Simulation summary

* Ga₃Cu₂Y (space group P6/mmm): AM05 DOS within ~0.2 eV of EF 0.272 states/eV per atom
* ZrLi₂Na₂O₄ (space group C2/m): PET-OMat-S (machine-learned potential) (remark: without LO-TO splitting) highest Γ-point phonon frequency 608 1/cm
* Cd₃Mg₂Te₅ (space group R3m), -1% (101̄0) biaxial strain: hybrid DFT (HSE06) atomic volume 34 Å^3/atom
* Ti₃Ge (space group Pm3̄m): optPBE-vdW atomic volume 16 Å^3/atom